Task: estimate the PBEsol + dilute-defect thermodynamics result for Ti on Al's site in Al3Ti (I4/mmm) (site of multiplicity 2 and symmetry 4/mmm, D022 structure) (remark: not checked against measurements).
Answer: apparent defect formation energy at 300 °C, stoichiometric composition 1.27 eV, effective defect formation energy E_f,eff from the local Arrhenius slope of concentration at 300 °C, off-stoichiometric with 0.2 at.% excess Al 2.54 eV and effective defect formation energy E_f,eff from the local Arrhenius slope of concentration at 300 °C, off-stoichiometric with 0.2 at.% excess Ti 0.00 eV

Q: What does ωB97X-D3(BJ) give for gaseous Ga(NH2)⁺ (doublet, cation of: amidogallium)?
A: The energy of zero-point vibrations is 0.594 eV.

Task: estimate the rev-vdW-DF2 result for the adsorbed Ta(CH3O)2 species on the N-terminated (10-11) facet of ε-phase TaN.
Answer: shortest interfacial Ta–N bond, adsorbate Ta to surface N 1.98 Å, shortest Ta-Ta bond length at the adsorbate/surface interface 2.84 Å, shortest interfacial O–Ta bond, adsorbate O to surface Ta 2.11 Å, longest intra-adsorbate Ta-O bond length 2.08 Å and longest intra-adsorbate C-O bond length 1.44 Å

Task: estimate the HSE06 + Boltzmann transport with a constant mean free path result for L12 Pt3Sn (Pm-3m) (r2SCAN structure) (remark: not checked against measurements; the lattice has imaginary phonons at 295 K in one or more functionals).
Answer: Δρ_⊥/ρ_0 (orbital, averaged over three axes, Bλ = 100 T·nm) 0.95 %, Δρ_⊥/ρ_0 (orbital, averaged over three axes, Bλ = 1000 T·nm) 45 %, orbital Δρ_∥/ρ_0 averaged over three axes at Bℓ = 100 T·nm 0.072 % and orbital Δρ_∥/ρ_0 averaged over three axes at Bℓ = 1000 T·nm 1.1 %

Task: estimate the DFT (LDA) result for (Al + Sb)-doped rutile TiO2 (16-f.u. cell, Ti sites substituted with 1 Al and 1 Sb) (lowest arrangement found, stress-free, space group Fmm2, the ideal rutile cell's axes a ≤ b) (remark: not checked against measurements; the cell is polar, so this may be a frozen ferroelectric's response; undoped rutile TiO2 comes out much too soft; includes local shifts around the defects).
Answer: ionic polarisation (point-charge model, formal valences) 1.3 μC cm⁻²

Q: What does ωB97M-V/SMD//B3LYP-D4 with 12 explicit outer waters give for the aqueous equilibrium [VO(OH)3] + C6H6O2 ⇌ [VO(C6H5O2)(OH)2] + H2O (ligand, in any protonation state: catecholate) (remark: not checked against measurements, and ωB97M-V/SMD's mean absolute error on binding constants is 1.8 log units)?
A: The log K value for the reaction at 25 °C is -0.2 and the Δ_rG⦵(25 °C) is 1.0 kJ mol⁻¹.

Q: What does rev-vdW-DF2 give for the reaction SiH2OC(CH3)(CHC(CH3)(O))* → acac* + SiH2* on Ni/Si-terminated NiSi(111) (acac: acetylacetonate) (remark: not checked against measurements)?
A: The reaction energy relative to isolated adsorbed species, without coadsorbate interactions is -0.07 eV.

Task: estimate the PBE0-D3(BJ)//ωB97X-D3(BJ) result for gaseous TiCl3(NEtMe) (name: trichloro(ethylmethylamido)titanium) (remark: not checked against measurements; the ion is at best metastable).
Answer: AIE 8.50 eV

Task: estimate the DFT (r2SCAN) result for a Zn atom (bonded to 4 O; 3.85 Å from the defect) at an O vacancy (charge 0; the missing O was bonded to 2 In and 2 Zn; nearest metals In at 1.6 Å, Zn at 1.8 Å, Zn at 2.1 Å, In at 2.3 Å and Ga at 3.7 Å) in amorphous In-Ga-Zn oxide (In:Ga:Zn = 5:1:6) (remark: such values missed their lab check; a learned potential made the glass; the sign means little, as η is near 1).
Answer: nuclear quadrupole coupling constant C_Q of ⁶⁷Zn -19.6 MHz and asymmetry parameter η of the electric field gradient tensor 0.95

Task: estimate the r²SCAN molecular dynamics result for one impact of a neutral 15 eV Ar atom on rearranged form of amorphous SiO2 with F (incident along the normal, aimed at a point 0.1 Å from the middle of the widest gap between the top atoms, on a line that passes 1.84 Å from F 0.5 Å below the top and 1.56 Å from O 1.2 Å below the top, slab at 0 K, at the moment of the greatest force on the projectile) (remark: the total energy wasn't well conserved; one trajectory, not a mean; a learned potential made the glass).
Answer: E_kin,proj 3.26 eV

Task: estimate the HSE06 on r²SCAN geometries result for a Zn atom (bonded to 4 O at 1.93 to 2.09 Å) in a-InGaZnO4 (cooling rate 270 K/ps) (quenched, defect-free, sample ID 4) (remark: such values missed their lab check; a learned potential made the glass; the sign means little, as η is near 1).
Answer: nuclear quadrupole coupling constant C_Q of ⁶⁷Zn -19.2 MHz

Q: What does optB88-vdW//rev-vdW-DF2 give for the reaction Mo((CH3)3CNH)((CH3)3CN)(NH3)* → Mo((CH3)3CN)(NH3)* + (CH3)3CNH* on Mo/N-terminated β-Mo2N(001) (remark: the same calculation in rev-vdW-DF2 missed its lab check; the program warned about an electronic state)?
A: The activation barrier relative to the adsorbed reactant is 1.12 eV.

Task: estimate the r²SCAN+rVV10 result for hydroxyl-covered MgO(111) with a starting bridging OH coverage of 13.1 nm⁻², after HF adsorption to 1.1 nm⁻² (0.92 nm^2 surface supercell) (remark: a rebuilt layer, which a real surface needn't reach).
Answer: broken backbonds per supercell 3

Q: What does ωB97X-D3(BJ) give for gaseous SiOCl2⁻ (doublet, anion of: dichlorooxosilicon)?
A: The harmonic vibrational frequency of mode 1 of 6 (ascending order) is 162 1/cm, the harmonic vibrational frequency of mode 2 of 6 (ascending order) is 229 1/cm, the harmonic vibrational frequency of mode 3 of 6 (ascending order) is 290 1/cm, the harmonic vibrational frequency of mode 4 of 6 (ascending order) is 428 1/cm, the harmonic vibrational frequency of mode 5 of 6 (ascending order) is 445 1/cm and the harmonic vibrational frequency of mode 6 of 6 (ascending order) is 1142 1/cm.

Task: estimate the one-shot HSE06 on r²SCAN+rVV10 orbitals and geometries result for a freestanding (101)-oriented tetragonal HfO2 (P42/nmc) thin film with a thickness of 5 cation layers (orientation given for a 3.6 × 3.6 × 5.2 Å bulk cell, each surface with 4 NH in place of 4 O per 45 Å²) (remark: not checked against measurements; it may have no barrier to the lower form; only metastable).
Answer: surface energy γ (mean of both faces, relative to the crystal and free NH3 and H2O at 0 K) 2.71 J m-2, relative energy (references: monoclinic P21/c bulk, free NH3 and free H2O, 0 K) 913.1 meV per cation and reaction energy relative to the bare film per O replaced by NH, with NH3 consumed and H2O released (negative if favorable) 1.055 eV

Q: What does ωB97M-V//ωB97X-D3(BJ) give for the gas-phase proton-transfer reaction Zn(C2H5)2 + HI → Zn(C2H5)I + C2H6?
A: The Eckart tunneling coefficient of the highest-lying transition state at 100 °C is 1.5, the Eckart tunneling coefficient of the highest-lying transition state at 200 °C is 1.3, the Eckart tunneling coefficient of the highest-lying transition state at 300 °C is 1.2 and the Eckart tunneling coefficient of the highest-lying transition state at 400 °C is 1.1.